DFT results

| Crystal | System | Method | Remark | Hf 4f7/2 binding energy (referenced to the vacuum level of the adsorbate-free surface, calibrated to one measured line) [eV] |
|---|---|---|---|---|
| monoclinic HfO2(-111) chlorinated to 2.3 terminal and 6.9 bridging Cl per nm² | surface Hf atom (bonded to 4 O and 3 Cl, and to O of the adsorbate; 1.9 Å below the adsorbate-free surface's top heavy atom) beside intact adsorbed HCOOH, 0.76 nm⁻² coverage | HSE06 ΔSCF on r2SCAN+rVV10 geometries | its lab check passed, but had no case like this; its calibration, in a metal, may not carry over; less sure for a transition metal in a compound | 23.55 |
| hydroxylated monoclinic ZrO2(001) surface (7.5 bridging OH/nm²) | Hf atom (in C4H13HfN2O; bonded to 2 N and O, and to 3 O of the surface) of the adsorbed product of the step O-Hf(NMe2)3* + H2O → O-Hf(NMe2)2(OH)* + HNMe2 (earlier: Hf(NMe2)4 binds at O-H and loses NMe2 as HNMe2), 0.93 nm⁻² coverage | r2SCAN ΔSCF on r2SCAN+rVV10 geometries | its lab check passed, but had no case like this; its calibration, in a metal, may not carry over; the product may have lower forms; less sure for a transition metal in a compound | 20.66 |
| clean β-Ga2O3(010) slab | Hf atom (in C6H18HfN3; bonded to 3 N, and to 2 O of the surface) of the adsorbed product of the step Hf(NMe2)4 → Hf(NMe2)3* + NMe2*, 0.73 nm⁻² coverage | r2SCAN ΔSCF on r2SCAN+rVV10 geometries | its lab check passed, but had no case like this; the surface is metastable, as it has a lower form; its calibration, in a metal, may not carry over; the product may have lower forms; less sure for a transition metal in a compound | 21.93 |